Computed values

Calculations on the BiNaO₂ (001) surface (P2₁/m) (d_slab = 19.4 Å) with PBE (remark: doubtful: the cells may differ in a second way, such as a distortion that only some of them made, so their differences needn't come from the stated change) yield a γ_surf of -0.46 J m⁻².